Formula  Symmetry  Case  Theory  Remark  Result
Ga3In4P5As2  R3m  -  optPBE-vdW  -  mean density of states in a window of roughly ±0.4 eV centred on E_F 0.458 states/eV per atom
Pd5Re3  Cmmm  -  r²SCAN  -  mean density of states in a window of roughly ±0.4 eV centred on E_F 1.118 states/eV per atom
Cu3SrBa2As3  R32  R32 order with 67% unlike pairs  optB88-vdW  -  mean density of states in a window of roughly ±0.4 eV centred on E_F 0.287 states/eV per atom
PdPt4Fe  P4/mmm  spins up-up-down  GGA-PBEsol  doubtful  mean density of states in a window of roughly ±0.4 eV centred on E_F 1.309 states/eV per atom; largest atomic spin magnetic moment 2.922 μB; ΔE vs. the FM-start solution 93.99 meV per Fe atom
Ti2VSi3C6  P3m1  -1% uniaxial strain along [11-20]  r²SCAN  -  mean density of states in a window of roughly ±0.4 eV centred on E_F 0.273 states/eV per atom; energy relative to the unstrained structure 1.204 meV atom⁻¹; uniaxial stress (tension positive) -3.277 GPa
SrMoO3  Imma  +0.8% biaxial strain in the (001) plane  GGA-PBEsol  -  mean density of states in a window of roughly ±0.4 eV centred on E_F 0.369 states/eV per atom; energy relative to the unstrained structure 1.496 meV atom⁻¹; mean in-plane stress (negative in compression) 2.414 GPa
Ni3PtFe2Mn2  C2/m  -  SOGGA  -  mean density of states in a window of roughly ±0.4 eV centred on E_F 0.993 states/eV per atom; largest atomic spin magnetic moment 3.015 μB
PtMn3N  P-4m2  -  HSE  -  mean density of states in a window of roughly ±0.4 eV centred on E_F 0.292 states/eV per atom; largest atomic spin magnetic moment 3.515 μB
GaAlAg4Y6  C2/m  +2.4% biaxial strain in the (010) plane  LDA  -  mean density of states in a window of roughly ±0.4 eV centred on E_F 0.893 states/eV per atom
AgNiPt4  P4/mmm  spins ferromagnetic  LAK  -  mean density of states in a window of roughly ±0.4 eV centred on E_F 0.752 states/eV per atom; spin polarization near E_F -23.03 %; largest atomic spin magnetic moment 1.152 μB
sigma-phase AlTa2  -  +1% uniaxial strain along [100]  GGA-PBEsol  -  mean density of states in a window of roughly ±0.4 eV centred on E_F 0.633 states/eV per atom; energy relative to the unstrained structure 1.446 meV atom⁻¹; uniaxial stress (tension positive) 2.796 GPa
V2MoO8  C2/m  at 8 GPa  GGA-PBEsol  -  mean density of states in a window of roughly ±0.4 eV centred on E_F 0.148 states/eV per atom
PuGe2  C2/c  +2.25% uniaxial strain along [001]  LDA  doubtful: the cells may differ in a second way, such as a distortion that only some of them made, so their differences needn't come from the stated change  mean density of states in a window of roughly ±0.4 eV centred on E_F 2.200 states/eV per atom
Sn5Se6  R-3m  +2% biaxial strain in the (0001) plane, other dimensions held  r2SCAN+rVV10  -  mean density of states in a window of roughly ±0.4 eV centred on E_F 0.431 states/eV per atom; energy relative to the unstrained structure 6.481 meV atom⁻¹; mean in-plane stress (negative in compression) 1.901 GPa
Co3Pt4Cu5  P3m1  -0.75% uniaxial strain along [11-20]  HSE  -  mean density of states in a window of roughly ±0.4 eV centred on E_F 0.344 states/eV per atom; spin polarization near E_F -9.06 %; largest atomic spin magnetic moment 2.318 μB
Sb2CrO2S3  I4/mmm  no spin  r²SCAN  -  mean density of states in a window of roughly ±0.4 eV centred on E_F 0.798 states/eV per atom